According to LAK on r²SCAN geometries, an O atom (bonded to 1 In and 2 Ga; 3.49 Å from the defect) at an O vacancy (charge 0; the missing O was bonded to 1 In and 3 Ga; nearest metals In at 1.8 Å, Ga at 1.9 Å, Ga at 2.3 Å, Ga at 2.3 Å and Ga at 3.2 Å) in a-InGaO (In:Ga = 1:2) (remark: such values missed their lab check; a learned potential made the glass) has a quadrupole coupling C_Q of ¹⁷O of 4.51 MHz.
According to HSE, interstitial hydrogen in amorphous indium gallium zinc oxide (In:Ga:Zn = 2:1:3) (mean over 3 sites with 1 In + 1 Ga around the site, Fermi level at the conduction band minimum, against ½H2) (remark: a learned potential made the glass; not checked against measurements) has a formation energy (charge -1, counting only the hydride at -1) of 1.18 eV.
At the r²SCAN+rVV10 level, the reaction O-H* + SiH3(NiPr2) → O-SiH3* + HNiPr2 (first ligand exchange) on α-cristobalite SiO2(101) with 4.9 single Si-OH groups per nm² (1.63 nm² cell) (remark: this method missed its lab check on barriers) shows an activation barrier (from the adsorbed state) of 0.35 eV, a transition-state energy (relative to the separated reactants) of -0.47 eV, a reverse barrier (from the adsorbed products) of 0.73 eV and an overall barrier (largest rise from any state to a later one, desorption included) of 0.45 eV.
At the rev-vdW-DF2 level, IrF2(ads) → IrF(ads) + F(ads) on IrAl(110) with mixed Al/Ir termination (remark: this method missed its lab check; the surface itself rearranges) shows an activation barrier from the adsorbed reactant of 0.52 eV.
According to r²SCAN, an In atom (bonded to 6 O; to 5 O without the defect; 3.86 Å from the defect) at interstitial H (charge -1; as a hydroxyl; nearest metals In at 2.4 Å, In at 2.5 Å, In at 2.6 Å, In at 2.8 Å and In at 3.1 Å) in In2O3 with an amorphous structure (remark: such values missed their lab check, which had only other elements; a learned potential made the glass; the structure isn't a minimum in HSE06; metals trap two of the electrons, and in HSE06 such forms are almost never as stable as charge +1; includes a lasting rearrangement of the glass; the sign means little, as η is near 1) has a quadrupole coupling C_Q of ¹¹⁵In of 174 MHz and a field-gradient asymmetry η of 0.96.
According to r²SCAN + defect scattering theory, the Ta_{Ru} defect in RuAl (Pm-3m) (remark: not checked against measurements; may not be converged with the cell's size) has a residual resistivity in the dilute limit of 7.34 μΩ cm per at.%.
According to r²SCAN+rVV10, tetragonal (P42/nmc) HfO2 with Y on 3.12% of the cation sites, Gd on 3.12% of the cation sites and compensating vacancies on 1.56% of the O sites (stress-free, one quasi-random Hf30YGdO63 cell) has an effective coordination number of Y of 7.6, a mean bond length of Y of 2.307 Å, an effective coordination number of Hf of 6.7, a mean bond length of Hf of 2.141 Å, an effective coordination number of Gd of 7.8 and a mean bond length of Gd of 2.346 Å.
At the r²SCAN+rVV10 level, a substrate-free brookite-type TiO2 film ((111) orientation, 2 cation layers) (indexed on a 9.2 × 5.4 × 5.1 Å cell, bare) (remark: not checked against measurements; the k-mesh can miss a band edge) shows an electron affinity (from the bulk band edge, face with the higher vacuum level) of 4.69 eV and an electron affinity (from the bulk band edge, face with the lower vacuum level) of 4.58 eV.
According to HISS, regular hafnium-oxygen bond near the interface of amorphous HfO2 on amorphous SiO2 (2.1 Å into the amorphous HfO2 from interface 1, total charge 0, reaction: among the atoms of Hf-O + NH3, a step that breaks Hf-O, Hf-O, Hf-O, Hf-O, Hf-O, Hf-O, Hf-O and N-H and forms Hf-O, Hf-N, Hf-O and O-H) (remark: one path at one site in one model; a more direct path may be much lower; an end point may not be fully relaxed; more than one step, with one saddle converged; not checked against measurements) has an energy of the transition state relative to the neutral site alone and NH3 in the gas of 2.44 eV.
At the HSE level, an O vacancy in amorphous In-Ga-Zn oxide (In:Ga:Zn = 10:1:1) (mean over 9 sites with 4 In around the O site, Fermi level at the conduction band minimum, against ½O2) (remark: a learned potential made the glass; not checked against measurements) shows a formation energy (charge +2) of 2.32 eV.
According to rev-vdW-DF2//r²SCAN+rVV10, the ligand transfer F* + BBr3 → Br* + BFBr2, which hands Br to a top Al atom (originally bonded to 3 O and 3 F) on fluorinated α-Al2O3(0001), with 15.3 F per nm² (1.37 nm² cell) (remark: not checked against measurements) has an adsorption energy before reaction (negative if bound) of -0.29 eV and a reaction energy (from the separated reactants to the separated products, in the surface's lowest form found) of 0.76 eV.
According to transition-state theory on ωB97M-V//r²SCAN+rVV10, H2 adsorbed on a-HfO2 (6.7 OH/nm²) bearing O-MoO2Cl* from O-H* + MoO2Cl2 → O-MoO2Cl* + HCl (1.19 nm² cell) (remark: not checked against measurements; one patch of a glass that a learned potential made) has a Arrhenius activation energy of molecular desorption (250 °C) of 0.03 eV, a log10 of the rate constant of molecular desorption in s⁻¹ (150 °C) of 12.4, a log10 of the rate constant of molecular desorption in s⁻¹ (250 °C) of 12.5, a log10 of the rate constant of molecular desorption in s⁻¹ (350 °C) of 12.5 and a log10 of the rate constant of molecular desorption in s⁻¹ (450 °C) of 12.5.
According to BEEF-vdW on rescaled rev-vdW-DF2 geometries, a substitutional B atom in the top layer of Cu(100) (remark: the same calculation in rev-vdW-DF2 missed its lab check on pure metals) has a substitution energy (B taken from gaseous BH3 minus 3/2 H2, Cu returned to solid Cu) of 0.45 eV and a segregation energy (from the like site 5.4 Å deep, negative if this site is favored) of -0.59 eV.
At the RPBE + transition-state theory with a kT/h prefactor level, a Si dangling bond (backed by three Si, a centre of the Pb family) near the interface of SiO2 on biaxially strained Si0.75Ge0.25(110) (in-plane lattice constant of Si) (0.9 Å into the Si0.75Ge0.25 from interface 1, total charge 0, reaction: Si• + H2 → Si-H + H) (remark: one path at one site in one model; the released atom ends up bonded, not free; the products have a lower arrangement; the same calculation in HSE06 missed its lab check) shows a log10 of the zero-point-corrected reverse rate per second (at 125 °C) of 8.1 and a log10 of the zero-point-corrected reverse rate per second (at 400 °C) of 10.3.
According to r²SCAN+rVV10, the reaction Ga* + F* + Sn(acac)2(g) → Ga(acac)* + SnF(acac)(g) at a top Ga atom (originally bonded to 5 F) on amorphous GaF3 (1.39 nm² cell) (remark: not checked against measurements; one site of one small amorphous model) has a reaction energy of the ligand's uptake of -1.20 eV.
At the GGA-PBEsol level, ZnO (wurtzite, P6_3mc) ((0001) film at -3% biaxial strain, single domain) (remark: not checked against measurements; may be wrong, to judge by measurements) shows a piezoelectric constant d33,f of a clamped film (along its normal) of 3.38 pm/V.
At the RPA@PBEsol//r²SCAN+rVV10 level, SiH4 on clean AlN(10-10) (coverage 1.08 per nm², intact) (remark: not checked against measurements; at best metastable, as a reacted form is lower in r2SCAN+rVV10) shows an adsorption energy (negative if bound) of -0.39 eV.
At the r²SCAN+rVV10//rev-vdW-DF2 level, Rh(CH2CHCH2)(CO)2_ads on rhodium (111) (remark: the same calculation in rev-vdW-DF2 missed its lab check; the slab's lower magnetic state isn't used) shows an adsorption energy (negative if bound) of -3.78 eV and a formation energy (against Rh(s), CH4(g), H2O(g) and H2(g)) of 4.83 eV.
According to CCSD(T)//PBE0-D3(BJ), the gas-phase reaction PH2Et → PH2 + Et has a bond dissociation enthalpy at 298 K of 288.4 kJ/mol.
According to PBE0-D3(BJ), the gas-phase reaction WH6 + NH3 → WH5(NH2) + H2 has a magnitude of the transition state's imaginary frequency of 1395 cm-1, a N-H distance in the transition state (breaking bond) of 1.276 Å, a W-H distance in the transition state (breaking bond) of 1.869 Å, a H-H distance in the transition state (forming bond) of 1.081 Å and a W-N distance in the transition state (forming bond) of 2.086 Å.
According to ωB97M-V//PBE0-D3(BJ), the gas-phase reaction GaH2(nPr) → GaH3 + propene (remark: this method missed its lab check) has an activation enthalpy at 298 K (one step) of 124.0 kJ/mol, a Gibbs energy of activation at 298 K and 1 bar (one step) of 129 kJ/mol, a Gibbs energy of activation at 500 K and 1 bar (one step) of 132 kJ/mol and a Gibbs energy of activation at 700 K and 1 bar (one step) of 135 kJ/mol.
At the r²SCAN ΔSCF on r²SCAN+rVV10 geometries level, a Cl atom (bonded to Ti and Si of the surface) of reacted Si2Cl6 (split into Cl2Si2 (on Si and Ti), 3 × Cl (on Ti) and Cl (on Si and Ti)) on pristine C54 TiSi2(001) (coverage 0.64 per nm²) (remark: its lab check passed, but had no case like this; the thin slab distorts; the surface is metastable, as it has a lower form; other products may be lower) shows a core-level Cl 2p3/2 binding energy (from the Fermi level, calibrated to one measured line) of 198.32 eV.
According to r²SCAN, an ordered substitutional alloy with Ga occupying 1/16 of the C sites in C (Fd-3m) (neutral C15Ga cell of symmetry F-43m, in shear on (111) along [11-2], other stresses relaxed) has a strain normal to the plane (at 1.4% shear strain) of 0.0 %, a strain normal to the plane (at 3.5% shear strain) of 0.0 %, a strain normal to the plane (at 7% shear strain) of 0.0 %, a strain normal to the plane (at 10.5% shear strain) of 0.1 %, a strain normal to the plane (at 14% shear strain) of 0.3 % and a strain normal to the plane (at 17.5% shear strain) of 0.6 %.
At the r²SCAN on r²SCAN+rVV10 geometries level, the reaction Si-O + NH3 → Si-NH2 + H-O of one molecule with one Si-O bond in organosilicate glass (SiCOH) with one methyl group to each Si (modelled as Si22C22O33H66) (at one 1.63 Å bond picked as typical, with the attacked Si bonded to 3 O and 1 C, and the leaving O to 2 Si at an angle of 148° to the bond) (remark: the same calculation in r2SCAN+rVV10 missed its lab check on reaction energies; the glass is a bond-switching model) shows a reaction energy (from the free gas and the empty glass, negative if favourable) of 0.78 eV.